DFT results

Within r2SCAN, SnYNa (#189) is found to have a bulk modulus of 47 GPa. Pb₂Nb₅Te₂ (#139) was studied in r2SCAN+rVV10, where its bulk modulus equals 57 GPa. SnIn₂Se (#122) was studied in r2SCAN+rVV10, where its bulk modulus equals 43 GPa. Within r2SCAN+rVV10, NaSiSe₂ (#10) is found to have a bulk modulus of 23 GPa. CsMgBi (P4/nmm) was studied in r2SCAN+rVV10, where its bulk modulus equals 20 GPa. Within r2SCAN+rVV10, TiCd₁₄Se₁₆ (#111) is found to have a bulk modulus of 46 GPa. Zr₃HfK₂N₆ (#38) was studied in r2SCAN, where its bulk modulus equals 154 GPa. Within r2SCAN, MoCa₃O₆ (#14) is found to have a bulk modulus of 130 GPa.